Computed values

At the EAM (force field) level, monoclinic TiWAl6 (C2/m) (+1% uniaxial strain along [100]) (remark: doubtful: it relaxed to a cell whose proportions differ from the given one's by over 8%) shows a ΔE vs. the undeformed cell of 0.288 meV per atom and a uniaxial stress (+ tensile, − compressive) of 0.513 GPa.

According to DFT (r2SCAN), orthorhombic B4N3As (Amm2) has an average DOS within approximately ±0.2 eV of the Fermi level of 0.013 states/eV per atom.